Calculated properties

compound & symmetry & system & method & remark & defect formation energy with E$_F$ halfway between the VBM and CBM [eV] \\
\hline
Na$_2$Ba$_2$UO$_2$S$_4$ & P-1, No. 2 & S-on-O antisite (S$_{\mathrm{O}}$), at the allowed chemical potentials that minimize its formation energy & r2SCAN with HSE06 band edges & - & 1.16 \\
MgCd3O4 & P-43m & O vacancy, in the growth that favours it most & r2SCAN with HSE06 band edges & further charges may be stable & -0.42 \\